Computed values

r²SCAN predicts that GaFeSr2AsO3 [P4/nmm, #129] has a heat of formation of -2.06 eV per atom.
r²SCAN+rVV10 predicts that Ta2MnMgSe6 [P1, #1] has a heat of formation of -0.98 eV per atom.
r²SCAN+rVV10 predicts that AlKSiSe4 [I222, #23] has a magnetization M of 0.00 Bohr magnetons per atom.
r²SCAN predicts that CuCaAs [P6_3/mmc, #194] has a heat of formation of -0.95 eV per atom.
r²SCAN predicts that the (110) surface plane of AlMnCu2 Heusler alloy [Fm-3m, #225] has an E_vac − EF of 4.53 eV.
HSE06 predicts that As2Te3 [Ia-3, #206] has a calculated minimum direct band gap of 1.19 eV. As measured, As2Te3 (C2/m) has a band gap of 1.0 eV (298 K).
r²SCAN gives the (010) surface plane of TiAlLa4LiO10 [Cmc2_1, #36] an IP of 4.50 eV.
r²SCAN+U predicts that NiCu2Cl6 [C2/m, #12] has an atomic volume of 22.1 Å^3/atom.
r²SCAN gives the (112) surface plane of Rh5Co2Fe13 [I4/mmm, #139] a γ_surf of 2.65 J/m².
r²SCAN predicts that PtRh2La3 [P6_3/mcm, #193] has a theoretical density of 8.68 g/cc, a formation energy with respect to competing phases of 140 meV per atom, an E_coh of 5.55 eV per atom and a total DOS at the Fermi energy of 0.48 per eV per atom.
r²SCAN gives MgSi3 [P-3] a calculated E_gap of 0.00 eV.
HSE06 fit to orders predicts that Cr3O4 [I4_1/amd, #141] (transition: Néel) has a θCW (HSE06, fit to magnetic configurations) of -108 K.
HSE06 predicts that TaCsS4 [P-1, #2] has a heat of formation of -1.01 eV per atom.
r²SCAN predicts that Be3MgO4 [P2_1, #4] has an atomic volume of 7.8 Å^3/atom.
the RPA on formation and cohesion (on r²SCAN's orbitals) predicts that AuIrTa6 [Pm-3, #200] has a RPA-calculated E_form of -0.24 eV per atom and a cohesive energy E_coh from ACFDT-RPA of 7.61 eV per atom.
r²SCAN gives NaC2O2 [P2_1/c, #14] an atomic volume of 12.1 Å^3/atom.
r²SCAN predicts that Cu2RuO4 [P2/m] has a maximum local magnetic moment of 0.87 μ_B, a μ0M of 0.00 T and an unsigned degree of spin polarisation at EF of 12 %.
r²SCAN predicts that Ti4SiN2 [Cmcm, #63] has a theoretical density of 4.86 g/cc, a formation energy with respect to competing phases of 49 meV per atom, an E_coh of 6.14 eV per atom and a total DOS at the Fermi energy of 0.51 per eV per atom.
HSE06, on r²SCAN+rVV10's cells gives Zn5Se4S [R3m, #160] a HSE06 band gap change under 1% in-plane tensile strain of -18 meV.
r²SCAN+rVV10 gives the (321) surface of Cu3CdAs4 [I-42m] (remark: perhaps lowered by a distortion) a γ_surf of 0.31 J/m².
r²SCAN gives NiCo4 [P6_3/mmc, #194] a maximum local magnetic moment of 1.95 μ_B, a μ0M of 1.73 T, an unsigned degree of spin polarisation at EF of 67 % and an energy by which FM order is favored over the best competing order of 66 meV per magnetic atom. Measurements on Ni0.2Co0.8 (alloy, hcp, P63/mmc) find a saturation magnetisation of 1.635 T.
r²SCAN+rVV10 gives Bi2Se3 [P2_1/m, #11] a modulus of rigidity of 16 GPa and a Young modulus of 41 GPa. Experiment gives Bi2Se3 (R-3m) a Young's modulus of 70 GPa (360 nm film on c-plane sapphire, nanoindentation).
r²SCAN+DMFT at 600 K with a fixed double counting, paramagnetic gives PdNi3Co4 [Amm2, #38] (double counting: fixed, bands: r2scan, kelvin: 600) an Eg (DMFT, paramagnetic) of 0.0 eV, a largest screened local moment along one axis from paramagnetic DMFT of 1.05 μ_B and a max. local √⟨m_z²⟩ (DMFT) of 1.68 μ_B.
HSE06 predicts that SrTcO3 [Pnma] has a calculated E_gap of 2.69 eV.